SrRh₂B₂ (Fddd), tantalum on the strontium site, 1 in 8 / r2SCAN / unit-cell parameter a: 6.091 Å / unit-cell parameter b: 9.304 Å / length of lattice vector c: 10.44 Å / doped-site bond distance d_avg, averaged over the 24 nearest neighbours: 3.321 Å / per-atom volume change ΔV/V0: -1.911 %
NpOBr (P4/nmm) / rev-vdW-DF2 / maximum local spin moment: 3.904 μ_B
In₃GaTeSeS₂ (Pm) / TASK / effective mass of electrons: 0.37 m₀
In₃AsS₃ (Cm), (010) slab, 6.1 Å film / r2SCAN / calculated min. direct gap: 1.540 eV
YbAu3 (Pmmn), (001) surface, 15.6 Å film / MACE-MPA-0 (machine-learned potential) / surface energy γ: 0.9 J m-2
MnRuCoSi (F4̄3m), neutral cobalt-on-ruthenium antisite defect, 32-atom cell, from the pure elements / r2SCAN / formation energy E_f: -0.1 eV
Sn4PtS3Se7 (Cm), sheet, 2 layers / SCAN+rVV10 (remark: doubtful) / VBM depth below vacuum: 6.3 eV
Cs₂CaZn₂S₄ (C2/m) / r2SCAN / bulk modulus B0: 32 GPa
Ti₂Rh₆B (Fm3̄m), (111) slab, 18.0 Å film / HSE06 / calculated VBM–CBM gap: 0.0 eV
FeB (Cmcm), nickel on the iron site, 1 in 12 / MS0 (remark: doubtful: it includes the strain energy of another functional's geometry) / substitutional energy: 0.3 eV
In4AlN5 (Cm) / AK13 / calculated largest eigenvalue gap in the neighborhood of the Fermi level: 0.809 eV / calculated energy separation between the highest filled and lowest empty states: 0.809 eV
Mg2Zr3O8 (C2/m) / LDA / calculated largest eigenvalue gap in the neighborhood of the Fermi level: 3.711 eV / calculated energy separation between the highest filled and lowest empty states: 3.711 eV
CaZnAs (C2/m), (010) slab, 8.4 Å film / HSE06 / surface energy γ: 0.6 J m-2
CoNi (R3̄m), (0001) slab, 8.0 Å film / r2SCAN / work function Φ: 4.8 eV
Mg2SiO4 (I41/amd), Nb substituting for Mg, 1 in 8 / r2SCAN / unit-cell parameter a: 5.768 Å / length of lattice vector c: 8.146 Å / doped-site bond distance d_avg, averaged over the 6 nearest neighbours: 2.189 Å / per-atom volume change ΔV/V0: 3.799 %
Cr₅B₂Ge (I4/mcm), neutral chromium monovacancy (3-fold site), 32-atom cell / r2SCAN+rVV10 / density of electronic states g(E) within roughly 0.4 eV on either side of the Fermi level: 0.838 states/eV per atom
Mg₃Ga (Pm3̄m), (311) slab, 11.7 Å film / optB86b-vdW / density of electronic states g(E) within roughly 0.2 eV on either side of the Fermi level: 0.423 states/eV per atom
Pt2Au, (0001) film, about 14 Å thick ({111} on the underlying cubic axes) / r2SCAN+SOC / density of electronic states g(E) within roughly 0.2 eV on either side of the Fermi level: 0.935 states/eV per atom
In₆AlP₃As₄ (Cm), sulfur on the arsenic site (site 4 of 4), 1 in 12 / HSE06 / density of electronic states g(E) within roughly 0.4 eV on either side of the Fermi level: 0.318 states/eV per atom
LaSnO, (100)-cut slab, about 10 Å thick (on the ordered crystal's own axes), with Gd for the outermost La / r2SCAN (remark: doubtful) / density of electronic states g(E) within roughly 0.2 eV on either side of the Fermi level: 0.211 states/eV per atom
Mg₆In₂Ga (P6̄2m), (101̄0) slab, 20.8 Å film / LDA (remark: doubtful: it includes the strain energy of another functional's geometry) / surface energy γ: 0.7 J m-2
Al5As2Sb3 (Cm) / OFR2 (remark: doubtful: it includes the strain energy of another functional's geometry) / heat of formation: -0.3 eV atom⁻¹
Fe₃CoPt₄ (P4/mmm), (110) slab, 3.8 Å film / HSE06 (remark: doubtful: the cells may be in different spin or electronic states, so their differences needn't come from the stated change) / density of electronic states g(E) within roughly 0.2 eV on either side of the Fermi level: 0.295 states/eV per atom / spin polarization around the Fermi energy: -30.77 % / maximum local spin moment: 3.657 μ_B
Fe₃Si (Fm3̄m), indium on the silicon site, 25% In / PBEsol+DMFT / largest lasting magnetic moment of any d shell in the paramagnetic regime: 2.367 μ_B / largest instantaneous d-electron local moment: 2.625 μ_B